DFT results

* clean copper (111) versus OH-terminated amorphous HfO<sub>2</sub> (6.7 OH/nm²), initial uptake of HfCl4 after the inhibitor trimethoxy(phenyl)silane (100 Pa; a full layer wherever it stays), precursor at 10 Pa: transition-state theory on r2SCAN+rVV10 (no better than guessing on published processes) (remark: this method missed its lab check on sticking probabilities; first steps on ideal surfaces, not a film's selectivity; one patch of a glass that a learned potential made; the limits are for a further step that takes 1 s or no time; this approach missed its lab check on selectivity; uptake on HfO2 is rough) lower limit of log10 of the uptake rate on Cu(111) over that on HfO2 (150 °C) 7.5, lower limit of log10 of the uptake rate on Cu(111) over that on HfO2 (250 °C) 4.1, lower limit of log10 of the uptake rate on Cu(111) over that on HfO2 (350 °C) 1.8, upper limit of log10 of the uptake rate on Cu(111) over that on HfO2 (150 °C) 10.6, upper limit of log10 of the uptake rate on Cu(111) over that on HfO2 (250 °C) 9.6, upper limit of log10 of the uptake rate on Cu(111) over that on HfO2 (350 °C) 9.0